| formula | space group | system | method | remark | result |
|---|---|---|---|---|---|
| 2H-AgCoO2 | P63/mmc | Cd on Ag's site, in the growth that favours it most | r2SCAN with HSE06 band edges | further charges may be stable | E_f(q = +1, EF = E_VBM) -0.61 eV |
| wurtzite GaP | #186 | P antisite on the Ga site (P_Ga) | DFT-HSE06 | further charges may be stable | (0/2+) thermodynamic transition level above the valence band edge 0.99 eV; (0/2+) thermodynamic transition level below the conduction band edge 1.18 eV; (-/0) thermodynamic transition level above the valence band edge 1.96 eV; (-/0) thermodynamic transition level below the conduction band edge 0.20 eV |
| ordered zinc-blende In0.5Ga0.5As | - | interstitial Au (Au_i) diffusion, 1+ charge state | DFT-HSE06 | - | migration barrier within the (0 0 1) plane 0.40 eV |
| BaMg2Bi2 | P-3m1 | Er on Ba's site, in the growth that favours it most | r2SCAN+rVV10 with HSE06 band edges | - | E_f(q = +1, EF = E_VBM) -0.10 eV; E_f(q = 0, EF = E_VBM) 1.02 eV |
| Na3 O3 Sb1 | #217 | (100) face, Na-terminated, with 2 Na beneath, from the bulk band edges | DFT-r2SCAN | - | E_vac − E_CBM 0.84 eV |
| F3 O1 Sb1 | #2 | (100) face, F-terminated, with F and F beneath | r2SCAN+rVV10 | - | outward shift δz of outer F atoms with respect to mid-slab 0.00 angstrom |
| Nb0.25Tb0.75B2 | #191 | substitutionally disordered alloy | DFT-r2SCAN | - | mean nearest-neighbour Nb–B distance 2.60 angstrom; mean nearest-neighbour Tb–B distance 2.67 angstrom |
| (V0.875Ru0.125)2O5 | #59 | substitutionally disordered alloy | DFT-HSE06 | - | calculated band gap Eg 2.05 eV |
| C2H10AlB5N2O10 | #7 | (100) face, O-terminated, with BO beneath, from the bulk band edges | DFT-HSE06 | - | E_vac − E_CBM 2.36 eV |
| C1 Mg4 N4 | #62 | (210) face, Mg-terminated, with 2 N beneath, from the bulk band edges | DFT-HSE06 | - | ionisation energy 4.66 eV |
| ordered Hf0.5Zr0.5O2 | #7 | F–vacancy complex (F_O–V_Zr), ordered arrangement of the alloy atoms | DFT-HSE06 | F_O–v_Zr(+1) can rearrange into a lower defect; the host may rearrange around F_O–v_Zr(+1); F_O–v_Zr can rearrange into a lower defect; v_Zr(0) can rearrange into a lower defect; the host may rearrange around v_Zr(0); v_Zr can rearrange into a lower defect | complex binding energy (Fermi level at the host's own trapped hole's level, isolated defects minus complex) 0.53 eV |
| melilite-type Ba2CoGe2O7 | - | Ba vacancy (V_Ba) diffusion, ion charge: 2, path: the easiest | r2SCAN+U on a learned potential's paths | - | migration energy ΔEm 0.95 eV |
| MgZrIrIn | F-43m | B on In's site | r2SCAN with HSE06 band edges | - | zero-phonon line energy E_ZPL for capture of a hole by the defect with charge -1 0.92 eV; relaxation energy E_rel (hole capture, initial charge -1) 0.21 eV; avg. phonon energy (h⁺ capture at q = -1) 18 meV; crossing-point barrier for nonradiative multiphonon hole capture by the center in charge state -1 0.58 eV; vertical emission energy for radiative hole capture by the -1 state 0.71 eV; 300 K emission peak width (FWHM) for capture of a VBM hole by the -1 charge state 0.25 eV |
| Na1 O6 Sr3 Ta1 | #167 | (11-20) face, terminated by 2 Sr, with 2 O beneath | DFT-r2SCAN | - | isotropic surface stress f (tensile positive) 0.6 N/m |
| LaAg2InF8 | P2/m | (10-1) surface, ending in 2 F over 2 F and LaAg2In, from the bulk band edges | DFT-r2SCAN | - | ionisation energy 7.12 eV |
| CaSiN2 | Pbca | Al on Si's site, site 8c at 0.18 0.23 0.44 | r2SCAN with HSE06 band edges | further charges may be stable | (-/0) thermodynamic transition level above the valence band edge 0.66 eV; (-/0) thermodynamic transition level below the conduction band edge 4.08 eV |
| Hf1 Ru2 Si1 | #225 | (111) face, terminated by half a layer of Ru, with Si beneath, from the bulk band edges | DFT-HSE06 | - | E_vac − E_CBM 3.59 eV |
| Ba4 Hf3 S10 | #139 | (001) face, S-terminated, with Ba beneath, from the bulk band edges | r2SCAN+rVV10 | - | E_vac − E_CBM 3.45 eV |
| Pb1 S3 Sn1 | #62 | (101) face, Pb-terminated, with half a layer of S, S, PbS and Sn beneath, from the bulk band edges | r2SCAN+rVV10 | - | ionisation energy 4.59 eV |
| Mg1 N2 Zn2 | #164 | substitutional Li on the Zn site (Li_Zn), Δμ from equilibrium with the host's decomposition products | r2SCAN with HSE06 band edges | - | E_f(q = 0, EF = E_VBM) 1.33 eV; E_f(q = -1, EF = E_VBM) 1.34 eV |
| As2 S2 Se1 | #14 | S self-interstitial (S_i), optimal growth conditions for forming the defect | r2SCAN+rVV10 with HSE06 band edges | - | E_f(q = +2, EF = E_VBM) 0.45 eV; E_f(q = +1, EF = E_VBM) 0.59 eV; E_f(q = 0, EF = E_VBM) 0.81 eV; E_f(q = -2, EF = E_VBM) 4.73 eV |
| monoclinic HfO2 | P21/c | In on Hf's site next to Si on Hf's site | DFT-HSE06 | the host may rearrange around In_Hf–Si_Hf(+2); the host may rearrange around In_Hf(+1) | complex binding energy (Fermi level at the host's own trapped hole's level, isolated defects minus complex) 0.49 eV |
| rutile SnO2 | P42/mnm | Sb on Sn's site next to Sb on Sn's site | DFT-r2SCAN | - | lowest energy found relative to the nearest-neighbour configuration for defects 4.76 Å apart in charge state +2 -0.12 eV |
| Bi1 Te5 Y5 | #12 | (001) face, terminated by half a layer of Te, with YTe beneath | r2SCAN+rVV10 | - | surface energy 0.74 J/m² |
| In1 S1 Sb1 | #12 | substitutional Br on the S site (Br_S) | r2SCAN+rVV10 with HSE06 band edges | further charges may be stable | (-/+) thermodynamic transition level above the valence band edge 1.05 eV; (-/+) thermodynamic transition level below the conduction band edge 0.36 eV |
| Pd4 Si6 Y5 | #71 | (001) face, Y-terminated, with 2 Pd beneath | DFT-r2SCAN | - | outward shift δz of outer Y atoms with respect to mid-slab -0.03 angstrom |
| K2AgF4 | P21/c | (010) surface, ending in F over K, from the bulk band edges | DFT-HSE06 | - | E_vac − E_CBM 3.58 eV |
| cubic Sc2O3 | - | F–Mg complex (F_O–Mg_Sc) | DFT-HSE06 | - | spin magnetic moment in the +1 charge state 1 μB; spin magnetic moment in the 0 charge state 0 μB |
| Hf1 S2 | #166 | Li interstitial defect (Li_i), optimal growth conditions for forming the defect | r2SCAN+rVV10 with HSE06 band edges | Its formation energy is below zero at every Fermi level, so either the crystal takes up this defect in bulk, or a competing phase that would limit it isn't listed | E_f(q = +1, EF = E_VBM) -1.92 eV; E_f(q = 0, EF = E_VBM) -0.12 eV |
| Cu2 O3 Sr1 | #65 | - | DFT-r2SCAN | - | atomic volume 13.2 A^3/atom |
| CsCl-type HfCo | - | neutral Hf-site vacancy (V_Hf), hafnium-rich environment | DFT-r2SCAN | ends as Co on Hf's site beside a vacancy of Co | unrelaxed defect formation energy 4.05 eV; change in total magnetic moment -0.9 μB |
| F2 Mg1 | #60 | substitutional S on the F site (S_F), optimal growth conditions for forming the defect | r2SCAN with HSE06 band edges | further charges may be stable | midgap formation energy 3.13 eV |